Crystal, System, Method, Quadrupole coupling eQVzz/h of ²⁷Al [MHz], Net spin on the atom (in its Voronoi cell) [electrons]
w-aluminum nitride, "defect pair of Y incorporated on the Al sublattice and Si incorporated on the Al sublattice, charge 0, spin 1/2, about C1 symmetry, nucleus: Al with 4 N at 1.87 to 1.90 Å, 3.13 Å from the atom with the most spin", PBEsol on HSE06 geometries, -2.51, 0.015
alpha-aluminum oxide, "defect pair of Y incorporated on the Al sublattice and Cl incorporated on the O sublattice, charge +2, spin 1/2, about C1 symmetry, nucleus: Al with 5 O at 1.78 to 2.02 Å, 2.37 Å from the atom with the most spin", r²SCAN on HSE06 geometries, -7.92, -0.003